DFT results

Crystal	Space group	Method	Bulk modulus [GPa]
monoclinic Li2RaGeTeSe3	Cm, #8	PET-MAD-S 1.6 (machine-learned potential)	29